zinc oxide (ZnO), Mn incorporated on the Zn sublattice (MnZn), charge +1, spin 2, about Cs symmetry, nucleus: Zn with 4 O at 1.96 to 2.02 Å, 3.27 Å from the atom with the most spin, mean of 2 alike | HSE06 (remark: the isotropic part lacks core polarization) | smallest-magnitude principal value of the ⁶⁷Zn hyperfine tensor 0.80 MHz | ⁶⁷Zn principal hyperfine coupling constant (intermediate in magnitude) 0.94 MHz | largest-magnitude principal value of the ⁶⁷Zn hyperfine tensor 1.30 MHz